Simulation summary

Within rev-vdW-DF2, the reaction BI3* → BI2* + I* on Mo(111) (remark: this method missed its lab check; no saddle was found on the path; a reactant or product has no intact minimum; further bonds break past the saddle) is found to have an activation energy along the proposed path, from the adsorbed reactant of 0.02 eV and a top of the proposed energy profile, with the gas-phase reactant as the zero of energy of -2.41 eV.
surface decomposition of AlCl3* to AlCl2* + Cl* on the Al termination of RuAl(100) was studied in optB88-vdW//rev-vdW-DF2 (remark: the same calculation in rev-vdW-DF2 missed its lab check; no saddle was found on the path), where its activation energy along the proposed path, from the adsorbed reactant equals 0.54 eV and its top of the proposed energy profile, with the gas-phase reactant as the zero of energy equals -2.03 eV.
Within rev-vdW-DF2, the bond scission of adsorbed Co(CO)3 that gives Co(CO)2* and CO* on the Si-terminated (111) surface of CoSi2 (remark: this method missed its lab check; no saddle, as the path falls straight to the products) is found to have an activation energy along the proposed path, from the adsorbed reactant of 0.22 eV.
the loss of CH3C(CH2)CH3 from Ti(CH3C(CH2)CH3)(CH3)Cl2* to form Ti(CH3)Cl2* + CH3C(CH2)CH3* on γ-TiAl(110) (Al-terminated) was studied in rev-vdW-DF2 (remark: this method missed its lab check; no saddle, as the path falls straight to the products), where its activation energy along the proposed path, from the adsorbed reactant equals 0.19 eV.
Si3H8* ⟶ SiH3SiH2SiH2* + H* at the Si-terminated (011) facet of IrSi (lattice constants b < a < c) was studied in RPBE//rev-vdW-DF2 (remark: it probably has a faster way to split; no saddle was found on the path; the reactant is unbound in this method, so this means little; the top lies below the separated reactants or products), where its activation energy along the proposed path, from the adsorbed reactant equals -0.02 eV.
SiN(CH3)2* dissociation to N(CH3)2* and Si* on CoSi(100) with mixed Co/Si termination was studied in rev-vdW-DF2 (remark: this method missed its lab check; no saddle was found on the path), where its activation energy along the proposed path, from the adsorbed reactant equals 0.32 eV.
the reaction Cu(CF3C(O)CC(CF3)O)(vtms)* → Cu(vtms)* + CF3C(O)CC(CF3)O* on Cu(111) (vtms: vinyltrimethylsilane, SiC5H12) was studied in RPBE//rev-vdW-DF2 (remark: no saddle was found on the path), where its activation energy along the proposed path, from the adsorbed reactant equals 0.02 eV.
the reaction SiCH2CHCH2* → CH2CHCH2* + Si* on Si-terminated MnP-type RhSi(011) (axes b < a < c) was studied in RPBE//rev-vdW-DF2 (remark: no saddle was found on the path), where its activation energy along the proposed path, from the adsorbed reactant equals 0.29 eV.
Within rev-vdW-DF2, the reaction Ir(CH3C(O)CC(CH3)O)* → Ir* + CH3C(O)CC(CH3)O* on Ir(211) (remark: this method missed its lab check; no saddle, and the path may rise further) is found to have an activation energy along the proposed path, from the adsorbed reactant of 0.52 eV.
the reaction cyclo[CH(SiH3)CHCHCHCH]* → cyclo[CH(SiH2)CHCHCHCH]* + H* on Ni/Si-terminated NiSi(111) was studied in RPBE//rev-vdW-DF2 (remark: no saddle, as the path falls straight to the products), where its activation energy along the proposed path, from the adsorbed reactant equals 0.57 eV and its top of the proposed energy profile, with the gas-phase reactant as the zero of energy equals 0.04 eV.
SiO* dissociation to O* and Si* on the Al-terminated Al3Ti(110) surface was studied in rev-vdW-DF2 (remark: this method missed its lab check; no saddle, as the path falls straight to the products; the top lies below the separated reactants or products), where its activation energy along the proposed path, from the adsorbed reactant equals -0.10 eV and its top of the proposed energy profile, with the gas-phase reactant as the zero of energy equals -2.65 eV.
the elementary step Al(CH3)3* + * → Al(CH3)2* + CH3* on Ni(111) was studied in optB88-vdW//rev-vdW-DF2 (remark: the same calculation in rev-vdW-DF2 missed its lab check; it probably has a faster way to split; no saddle, as the path falls straight to the products; the top lies below the separated reactants or products), where its activation energy along the proposed path, from the adsorbed reactant equals -0.04 eV and its top of the proposed energy profile, with the gas-phase reactant as the zero of energy equals -1.48 eV.